hydroxylated wurtzite ZnO(0001), with 5.6 bridging OH per nm², surface Zn atom (bonded to 4 O; 1.2 Å below the adsorbate-free surface's top heavy atom) beside intact adsorbed iPrOH, coverage 0.92 per nm² / HSE06 ΔSCF on r2SCAN+rVV10 geometries (remark: the slab has an unscreened polarization field; the slab's own field lowers the top's lines by roughly 0.2 eV against the substrate's; its calibration, in a metal, may not carry over; at best metastable, as a reacted form is lower; a bond of the surface opens) / binding energy Eb of the zinc 2p3/2 level with respect to the vacuum level of the surface without adsorbates (calibrated to one measured line) 1024.27 eV
sapphire (Al2O3), W_Al, total magnetic moment 0 μB for q = -3 and 1 μB for q = -4 / DD-r2SCAN (remark: one charge is never the lowest (negative U); a lower electronic state was found; an unsure charge correction; a lower state was found; such values missed their lab check) / Franck–Condon shift dFC in charge state -3, from the geometry of charge state -4 1.91 eV
V_Ga near the interface of SiO2 on the polar faces of Al0.25Ga0.75N, site 3.2 Å inside Al0.25Ga0.75N from interface 1, where the metal face (0001) of Al0.25Ga0.75N meets SiO2, with 4 N nearest neighbours / r2SCAN (remark: one site in one model; the same calculation in HSE06 missed its lab check) / 0/-1 trap level above the Al0.25Ga0.75N valence band edge 1.10 eV / -1/-2 trap level above the Al0.25Ga0.75N valence band edge 1.61 eV
hydroxylated m-HfO2(-111) with 2.3 terminal and 2.3 bridging OH groups per nm², reaction O-H* + Mn(EtCp)2 → O-Mn(EtCp)* + EtCpH (first ligand exchange), 1.31 nm² surface cell / rev-vdW-DF2//r2SCAN+rVV10 (remark: not checked against measurements) / desorption energy of the gaseous product 0.36 eV
gaseous Al(NEtMe2), name: (ethyldimethylamine)aluminium / G0W0@ωB97X-D3(BJ)//ωB97X-D3(BJ) (remark: not checked against measurements) / binding energy of the occupied level numbered 7 from the HOMO, degenerate sets counted once 13.2 eV / binding energy of the occupied level numbered 8 from the HOMO, degenerate sets counted once 13.6 eV / binding energy of the occupied level numbered 9 from the HOMO, degenerate sets counted once 13.9 eV / binding energy of the occupied level numbered 10 from the HOMO, degenerate sets counted once 14.5 eV / binding energy of the occupied level numbered 11 from the HOMO, degenerate sets counted once 14.8 eV / binding energy of the occupied level numbered 12 from the HOMO, degenerate sets counted once 15.6 eV
Co(NO)* → Co* + NO* on the Co/Si-terminated CoSi2(110) surface / rev-vdW-DF2 / dTS(Co-N), breaking bond 2.24 Å / ν‡ (magnitude of the imaginary frequency, fixed slab) 181 cm-1 / q_Bader(ads) at the TS -0.50 e / ΔE_ZPE‡ for the forward reaction 0.00 eV
α-quartz SiO2(10-10) with 7.6 vicinal silanols per nm², etch step (*O)3SiF + H2O(g) → (*O)2SiF(OH) + *OH (H2O breaking the Si-O back bond), 1.31 nm² surface cell / RPBE//r2SCAN+rVV10 (remark: not checked against measurements) / binding energy of the reactant to the surface (negative if bound) -0.36 eV / product energy relative to the separated reactants 0.05 eV / product energy relative to the separated reactants at the best site found -0.06 eV
decomposition step of surface-bound cyclic C(CH2CH3)(O)CHCHCHCH to cyclic C(CH2CH3)(O)CHCCHCH plus adsorbed H on Ir(100) / rev-vdW-DF2 (remark: not checked against measurements) / surface reaction energy ΔE, each adsorbate in its own cell 0.31 eV